DFT results

AlGa2P2Sb [No. 44] by MVS (remark: doubtful) → directionally averaged hole effective mass (harmonic mean) 0.271 m0
(001) RuU2C2 surface [No. 139], 12.3 Å film by PET-OMat-S (machine-learned potential) → surface energy σ 1.8 J/m^2
Cd3Ir4Si [No. 69] by r2SCAN+SOC → density of electronic states g(E) within roughly 0.4 eV on either side of the Fermi level 0.434 states/eV per atom
Yb5Cu2Cd [I4/mcm], neutral Cd-on-Yb antisite (14-fold site), 32-atom cell, from the pure elements by PET-OMat-S (machine-learned potential) (remark: doubtful: it relaxed to a cell whose proportions differ from the given one's by over 8%) → energy of formation -0.4 eV
Pt5Rh [No. 65] by PET-MAD-S 1.6 (machine-learned potential) → mean atomic volume 15 Å^3/atom
HfSeHBr, freestanding sheet by DFT (PBEsol) (remark: doubtful) → EA 4.0 eV
(11-20) ordered GaP0.2As0.6Sb0.2 surface [No. 160], 4.0 Å film by hybrid DFT (HSE06) → EA 3.4 eV
HfAsP [P4/nmm] by HISS → density of electronic states g(E) within roughly 0.2 eV on either side of the Fermi level 0.281 states/eV per atom
(001) TaSc8 surface [No. 139], 6.7 Å film by hybrid DFT (HSE06) → computed band gap 0.0 eV
MnCrVTi [No. 99], substitutional Fe impurity at the Mn site, 1 in 8 by hybrid DFT (HSE06) → substitutional energy -1.0 eV
Ni7Sc [No. 187] by DFT (PBEsol) → density of electronic states g(E) within roughly 0.4 eV on either side of the Fermi level 1.335 states/eV per atom, spin polarisation in the vicinity of the Fermi level -39.52 %, maximum spin magnetic moment on a single atom 0.455 μB
cubic hafnium pyrovanadate [No. 205], substitutional C impurity at the O site (next to 2 V), 1 in 28 by DFT (r2SCAN) → substitutional energy 7.5 eV
Cu3Ta4 [No. 191] by EAM (force field) → mean atomic volume 15 Å^3/atom
ordered In0.5Ga0.5P0.25As0.75 [No. 38], substitutional Ti impurity at the In site, 1 in 8 by r2SCAN+rVV10 (remark: doubtful: it includes the strain energy of another functional's geometry) → substitutional energy 0.0 eV
(100) Ru2ScKO6 surface [No. 44], 11.3 Å film by DFT (r2SCAN) → density of electronic states g(E) within roughly 0.2 eV on either side of the Fermi level 0.236 states/eV per atom, spin polarisation in the vicinity of the Fermi level -95.85 %, maximum spin magnetic moment on a single atom 1.223 μB
B20 AlPt [No. 198], substitutional vanadium impurity at the Al site, 1 in 32 by hybrid DFT (HSE06) → substitutional energy 1.9 eV
ordered Na0.75Li0.25CN [No. 6] by DFT (r2SCAN) → mean atomic volume 24 Å^3/atom
(100) IrHf2Si2 surface [No. 71], 7.5 Å film by r2SCAN+SOC → density of electronic states g(E) within roughly 0.2 eV on either side of the Fermi level 0.653 states/eV per atom
(0001) Ni2Co surface [No. 164], 18.0 Å film by r2SCAN-L → magnetic moment per atom 1.0 μ_B/atom
ScSbO4 [P21/c], (001) surface, 5.3 Å film by r2SCAN+D3(BJ) → surface energy σ 1.7 J/m^2
monoclinic wolframite scandium niobate, substitutional Ru impurity at the Sc site, 1 in 4 by hybrid DFT (HSE06) → a 4.766 Å, b lattice parameter 5.670 Å, cell length c 5.080 Å, mean dopant–neighbour distance over the 6 closest atoms 2.053 Å, relative change in mean atomic volume -1.001 %
FeTa4P [No. 124], substitutional Ni impurity at the Fe site, 1 in 4 by vdW-DF-cx (remark: doubtful: it includes the strain energy of another functional's geometry) → substitutional energy -0.3 eV
(110) ordered CdSe0.5Te0.5 surface [No. 26], 11.5 Å film by BLYP (remark: doubtful: it includes the strain energy of another functional's geometry) → surface energy σ 0.1 J/m^2
Ti6Mo3WRh2 [I4mm] by MS2 (remark: doubtful: it includes the strain energy of another functional's geometry) → mixing energy relative to Ti3Mo2Rh and Ti3W2Rh in the P4/mmm structure 0.175 meV atom⁻¹